Simulation summary

With harmonic transition-state theory on RPBE//rev-vdW-DF2, we obtain for SiFI3* dissociation to SiI3* + F* on the NiSi(111) surface exposing both Ni and Si (remark: the path may rise further; only an estimate, as no saddle converged; further bonds break past the saddle) a log10 of the reverse rate constant in s⁻¹ at 300 °C, per site at unit coverages of -4.3 and a log10 of the fraction of gas-phase collisions with the surface that lead to reaction at 300 °C of -12.7.

Calculations on an O atom (bonded to 4 In; 3.10 Å from the defect) at an O vacancy (charge +2; the missing O was bonded to 4 In; nearest metals In at 2.5 Å, In at 2.6 Å, In at 2.6 Å, In at 2.8 Å and In at 3.3 Å) in amorphous In2O3 (a-In2O3) with HSE06 on r2SCAN geometries (remark: such values missed their lab check; a learned potential made the glass) yield a C_Q(¹⁷O) of -2.03 MHz.

Calculations on a Fe interstitial defect (Fe_{i}) in beta-silicon nitride (net charge +2, total spin 2, approximate point group Ci) with r2SCAN on HSE06 geometries yield a total spin-up minus spin-down population of the Fe atoms of 3.65 electrons, a total spin-up minus spin-down population of the N atoms of 0.35 electrons and a total spin-up minus spin-down population of the Si atoms of 0.01 electrons.

Calculations on one CO molecule in H-containing amorphous SiBCN (8 at.% H, simulated as Si28B24N54C8H10) (in the ring of 8 Si, 3 B and 11 N atoms forming one cell's bottleneck, centered 2 Å from the closest atom of the undeformed glass, with a closest contact of 2.20 Å between O and H) with rev-vdW-DF2 on r2SCAN+rVV10 geometries (remark: not checked against measurements; the glass is a bond-switching model; for the intact gas, which may also react with the glass) yield a permeation barrier (highest point on the lowest-barrier path through the glass, relative to the free gas) of 1.14 eV.

Calculations on the reaction CHCHCCHCH* → CHCHC* + C2H2* on Mo(110) with rev-vdW-DF2 yield a transition-state C–C bond length for the bond being broken of 1.98 Å, an imaginary frequency of the transition state (magnitude, rigid slab) of 204 cm⁻¹, a net QTAIM charge on the adsorbate in the transition state of -2.31 e and a ΔE_ZPE‡ for the forward reaction of -0.05 eV.

Calculations on H2 adsorbed on a full inhibitor layer of acetylacetone (enol) (bound by Hacac → C5H7O2* + ½ H2; 2.5 per nm²) on clean (0001) facet of Ru (A = 1.57 nm² per cell) with transition-state theory on rev-vdW-DF2//r2SCAN+rVV10 (remark: r2SCAN+rVV10 missed its lab check on layers' densities and losses; the adsorbed molecule has a nearly broken bond) yield an Arrhenius desorption activation energy of the intact molecule at 250 °C of 0.24 eV, a log10(k_des/s⁻¹) for molecular desorption at 150 °C of 12.2 and a log10(k_des/s⁻¹) for molecular desorption at 250 °C of 12.8.

With HSE06 on r2SCAN geometries, we obtain for a Ga atom (neighbours O at 1.82, 1.83, 1.88 and 1.91 Å; H at 2.19 Å; nearest metal Ga at 3.06 Å; 2.19 Å from the defect) at interstitial H (charge 0; as H on metal; nearest metals Zn at 1.8 Å, Ga at 2.2 Å, In at 2.5 Å, Ga at 3.2 Å and Ga at 3.4 Å) in amorphous indium gallium zinc oxide with an atomic ratio of In:Ga:Zn = 2:3:1 (remark: a learned potential made the glass; the structure isn't a minimum in HSE06; this form is never the stable one in HSE06) a l = 0 component of the spin population in the atom's PAW augmentation sphere of -0.004 electrons, a p-orbital spin population in the atom's PAW sphere of -0.001 electrons and a spin-up minus spin-down d occupation in the atom's PAW sphere of 0.007 electrons.

With scalar-relativistic MP2, we obtain for an isolated pair of neutral N and Hf atoms (lowest electronic state found, relative to the separate atoms) (remark: not checked against measurements) a pair potential V(r) at r = 0.5 Å of 748.3 eV, a pair potential V(r) at r = 0.6 Å of 411.4 eV and a pair potential V(r) at r = 0.7 Å of 230.4 eV.

With PBEsol, we obtain for P on the Ti sublattice at the (131) twin in C54 TiSi2 (coverage of 1.37 solute atoms per nm², with c the longest axis and a the shortest) (remark: not checked against measurements) an E_seg at the most stable site vs. the same site type in bulk TiSi2 (negative if bound) of -1.24 eV.

With scalar-relativistic Hartree-Fock, we obtain for an isolated pair of neutral Kr and Re atoms (lowest electronic state found, classical scattering by the repulsive part of the potential, by centre-of-mass energy) (remark: not checked against measurements) a MTCS at 100 eV of 5.21 Å², a MTCS at 300 eV of 3.28 Å², a MTCS at 1000 eV of 1.82 Å² and a MTCS at 3000 eV of 1.00 Å².

With LAK on r2SCAN geometries, we obtain for an O atom (bonded to 2 In, 1 Ga and 1 Zn; 3.81 Å from the defect) at interstitial H (charge -1; as a hydroxyl; nearest metals Zn at 2.4 Å, In at 2.5 Å, In at 2.6 Å, In at 2.9 Å and In at 3.1 Å) in amorphous indium gallium zinc oxide with an atomic ratio of In:Ga:Zn = 5:1:3 (remark: such values missed their lab check; a learned potential made the glass; it may ionize in a larger cell; metals trap two of the electrons, and in HSE06 such forms are almost never as stable as charge +1; includes a lasting rearrangement of the glass) a C_Q(¹⁷O) of 0.65 MHz.

Calculations on Zn(C2H5)2/Ti(0001) (clean surface) (non-dissociative adsorption, θ = 0.84 nm⁻²) with rev-vdW-DF2 (remark: the program warned about an electronic state; at best metastable, as a reacted form is lower in r2SCAN+rVV10) yield a shortest bond from adsorbate C to surface Ti of 2.08 Å.

Calculations on the reaction SiH2Cl2(g) + H* → SiH2Cl* + HCl(g) (exchange with a surface group; the two bonds swap partners) at a surface Ge atom on hydrogen-passivated germanium (111) surface (A = 1.25 nm² per surface cell) with r2SCAN+rVV10 yield a zero-point correction to E_a from the adsorbed state of -0.07 eV, a zero-point vibrational energy (ZPVE) correction to the TS energy, relative to the separated reactants of -0.06 eV, a ΔZPE_ads before reaction of 0.01 eV and a ZPE(separated products) − ZPE(separated reactants) of -0.05 eV.

Calculations on AlMe2Cl adsorbed on bare monoclinic ZrO2(001) (non-dissociative adsorption, θ = 0.93 nm⁻²) with r2SCAN+rVV10 (remark: the surface is metastable, as it has a lower form; at best metastable, as a reacted form is lower in r2SCAN+rVV10; a bond of the surface opens) yield a net Bader charge of the adsorbate of 0.12 e and an E_vac(after adsorption) − E_vac(before adsorption) of 0.03 eV.

Calculations on the reaction TiF4* + AlCl2* → AlCl2F* + TiF3* on Al-terminated γ-TiAl(110) with harmonic transition-state theory on rev-vdW-DF2 (remark: this method missed its lab check on barriers) yield a 200 °C forward rate constant per site at unit coverages, log10(k/s⁻¹) of 7.0, a 300 °C forward rate constant per site at unit coverages, log10(k/s⁻¹) of 8.0, a 400 °C forward rate constant per site at unit coverages, log10(k/s⁻¹) of 8.7 and a log10 of the reverse rate constant in s⁻¹ at 300 °C, per site at unit coverages of 12.0.

Calculations on the loss of one Ga atom from Ga(OH2) to give H2O in the gas phase with ωB97M-V//ωB97X-D3(BJ) (remark: not checked against measurements) yield a bond strength (BDE, 0 K) of 0.18 eV.